r2SCAN meta-GGA predicts that Au2GaSb (R3m) has a mean Bader charge (Au) of -0.59 e, a mean Bader charge (Ga) of 0.69 e and a mean Bader charge (Sb) of 0.49 e.
r2SCAN meta-GGA gives Pt3Pb2Se2 (Cmcm) a mean Bader charge (Pt) of -0.39 e, a mean Bader charge (Pb) of 0.83 e and a mean Bader charge (Se) of -0.25 e.
r2SCAN meta-GGA gives MgSn5 (C2/m) a mean Bader charge (Mg) of 1.42 e and a mean Bader charge (Sn) of -0.28 e.
r2SCAN meta-GGA predicts that Sc5Ni4In (P4/mmm) has a mean Bader charge (Sc) of 1.46 e, a mean Bader charge (Ni) of -1.55 e and a mean Bader charge (In) of -1.12 e.
r2SCAN meta-GGA predicts that La6Ru2Ir (C2/m) has a mean Bader charge (La) of 0.89 e, a mean Bader charge (Ru) of -1.58 e and a mean Bader charge (Ir) of -2.15 e.
r2SCAN+U gives SrAg2PuCl8 (P-1) a mean Bader charge (Ag) of 0.68 e, a mean Bader charge (Sr) of 1.64 e, a mean Bader charge (Pu) of 2.27 e and a mean Bader charge (Cl) of -0.66 e.
r2SCAN+U predicts that KBaVF6 (P3m1) has a mean Bader charge (K) of 0.90 e, a mean Bader charge (Ba) of 1.75 e, a mean Bader charge (V) of 2.10 e and a mean Bader charge (F) of -0.79 e.
r2SCAN meta-GGA predicts that ScHfCr4 (F222) has a mean Bader charge (Sc) of 1.45 e, a mean Bader charge (Hf) of 0.90 e and a mean Bader charge (Cr) of -0.59 e.
r2SCAN+rVV10 gives RbK4At5 (Immm) a mean Bader charge (Rb) of 0.80 e, a mean Bader charge (K) of 0.82 e and a mean Bader charge (At) of -0.81 e.
r2SCAN+rVV10 predicts that Cs4LaAc3Te8 (R-3m) has a mean Bader charge (Cs) of 0.76 e, a mean Bader charge (La) of 1.78 e, a mean Bader charge (Ac) of 1.92 e and a mean Bader charge (Te) of -1.33 e.
r2SCAN meta-GGA predicts that CsNb4Cl11 (Pmma) has a mean Bader charge (Cs) of 0.90 e, a mean Bader charge (Nb) of 1.54 e and a mean Bader charge (Cl) of -0.64 e.
r2SCAN meta-GGA gives Li14Mn2Se9 (P-3) a mean Bader charge (Li) of 0.88 e, a mean Bader charge (Mn) of 1.05 e and a mean Bader charge (Se) of -1.61 e.
r2SCAN meta-GGA gives PdCu14Si (Amm2) a mean Bader charge (Pd) of -0.48 e, a mean Bader charge (Cu) of 0.02 e and a mean Bader charge (Si) of 0.21 e.
r2SCAN+rVV10 predicts that Ra(OH)At·4H2O (P-1) has a mean Bader charge (Ra) of 1.71 e, a mean Bader charge (O) of -1.28 e, a mean Bader charge (H) of 0.60 e and a mean Bader charge (At) of -0.69 e.
r2SCAN meta-GGA predicts that Li6Sn4O11 (P-1) has a mean Bader charge (Li) of 0.90 e, a mean Bader charge (Sn) of 2.53 e and a mean Bader charge (O) of -1.41 e.
r2SCAN meta-GGA predicts that TiMnRuGe (I-4m2) has a mean Bader charge (Ti) of 1.29 e, a mean Bader charge (Mn) of 0.31 e, a mean Bader charge (Ru) of -1.09 e and a mean Bader charge (Ge) of -0.50 e.
r2SCAN+U gives Ni3Mo2O8(SeO3) (P-1) a mean Bader charge (Ni) of 1.41 e, a mean Bader charge (Mo) of 2.84 e, a mean Bader charge (Se) of 2.05 e and a mean Bader charge (O) of -1.09 e.
r2SCAN meta-GGA gives Zr2CoNi (P21/m) a mean Bader charge (Zr) of 1.39 e, a mean Bader charge (Co) of -1.38 e and a mean Bader charge (Ni) of -1.39 e.
r2SCAN meta-GGA gives HfAu4Ga (Cmmm) a mean Bader charge (Hf) of 1.91 e, a mean Bader charge (Au) of -0.65 e and a mean Bader charge (Ga) of 0.69 e.
r2SCAN meta-GGA predicts that MgV2Co3Sb3 (Cc) has a mean Bader charge (Mg) of 1.61 e, a mean Bader charge (V) of 1.08 e, a mean Bader charge (Co) of -0.84 e and a mean Bader charge (Sb) of -0.41 e.
r2SCAN+rVV10 gives C3H10N2TeZn (Pbcm) a mean Bader charge (N) of -1.15 e, a mean Bader charge (H) of 0.17 e, a mean Bader charge (Zn) of 0.82 e, a mean Bader charge (C) of 0.22 e and a mean Bader charge (Te) of -0.86 e.
r2SCAN meta-GGA gives NiRh3Ga2 (P4/mmm) a mean Bader charge (Ni) of 0.28 e, a mean Bader charge (Rh) of -0.54 e and a mean Bader charge (Ga) of 0.67 e.
r2SCAN meta-GGA gives Na5SrNbP4 (Cc) a mean Bader charge (Na) of 0.82 e, a mean Bader charge (Sr) of 1.41 e, a mean Bader charge (Nb) of 1.40 e and a mean Bader charge (P) of -1.73 e.
r2SCAN+U gives K6FeF12 (R-3) a mean Bader charge (K) of 0.90 e, a mean Bader charge (Fe) of 2.14 e and a mean Bader charge (F) of -0.63 e.
r2SCAN+rVV10 gives CsHfS3 (C2/c) a mean Bader charge (Cs) of 0.82 e, a mean Bader charge (Hf) of 2.23 e and a mean Bader charge (S) of -1.02 e.
r2SCAN meta-GGA gives TlAlF4 (C2/c) a mean Bader charge (Tl) of 0.89 e, a mean Bader charge (Al) of 2.65 e and a mean Bader charge (F) of -0.88 e.
r2SCAN+rVV10 predicts that C12H14Cl2N2OSZn (P-1) has a mean Bader charge (Cl) of -0.72 e.
r2SCAN meta-GGA gives Cu2HfIn (Fm-3m) a mean Bader charge (Cu) of -0.72 e, a mean Bader charge (Hf) of 1.47 e and a mean Bader charge (In) of -0.03 e.
r2SCAN meta-GGA gives Ba6IrPdAg2 (R3) a mean Bader charge (Ba) of 1.04 e, a mean Bader charge (Ir) of -2.00 e, a mean Bader charge (Pd) of -1.57 e and a mean Bader charge (Ag) of -1.34 e.
r2SCAN meta-GGA predicts that TiNb2C2 (C2/c) has a mean Bader charge (Ti) of 1.51 e, a mean Bader charge (Nb) of 1.23 e and a mean Bader charge (C) of -1.98 e.
r2SCAN meta-GGA gives LiMgAlF6 (P321) a mean Bader charge (Li) of 0.92 e, a mean Bader charge (Mg) of 1.80 e, a mean Bader charge (Al) of 2.64 e and a mean Bader charge (F) of -0.89 e.
r2SCAN+rVV10 gives Mg2InBi2 (P21/m) a mean Bader charge (Mg) of 1.50 e, a mean Bader charge (In) of 0.10 e and a mean Bader charge (Bi) of -1.55 e.